Simulation summary

Q: What does r2SCAN give for TlCuHfSe$_{3}$ (space group #63) (remark: without LO-TO splitting)?
A: The top zone-centre optical mode is 212 cm^-1.